{"formula": "C16H9ClF3N3O2", "sg": "Pc", "xc": "r2SCAN+rVV10", "volume [Å³/atom]": 11}
{"formula": "Cs3RuBr7", "sg": "P4/mbm", "xc": "r2SCAN+rVV10", "volume [Å³/atom]": 36}
{"formula": "tricopper silicide", "sg": "Pmmm", "xc": "r2SCAN meta-GGA", "volume [Å³/atom]": 12}
{"formula": "AlFeY4", "sg": "C2/m", "xc": "r2SCAN meta-GGA", "volume [Å³/atom]": 26}